Calculations on NiAs-type ScTe in P63/mmc with GGA-PBEsol yield a density of states within about 0.4 eV of the Fermi level of 0.779 states/eV per atom.

With r2SCAN+rVV10, we obtain for a neutral Mg vacancy (site 5 of 5) in Mg15Sb in P-6m2, #187 (48-atom cell) a density of states within about 0.4 eV of the Fermi level of 0.374 states/eV per atom.

With r²SCAN, we obtain for PdY in P2_1/m, #11 a density of states within about 0.4 eV of the Fermi level of 0.631 states/eV per atom.

Calculations on Ag2BaIn2Mg in C2/m, #12 with SOGGA yield a density of states within about 0.4 eV of the Fermi level of 0.518 states/eV per atom.